Calculated properties

crystal; system; functional; remark; oxygen-17 quadrupolar coupling C_Q [MHz]; EFG asymmetry parameter η
a-InGaZnO4 at a low density of 4.75 g/cm³; "O atom (bonded to 2 In and 1 Zn; 3.04 Å from the defect) at an O vacancy holding two H (charge 0; as two H on metals; the missing O was bonded to 2 In and 1 Ga; nearest metals Ga at 1.9 Å, In at 2.3 Å, In at 2.3 Å, In at 3.5 Å and Zn at 4.0 Å)"; r²SCAN; "such values missed their lab check; a learned potential made the glass"; 4.89; 0.27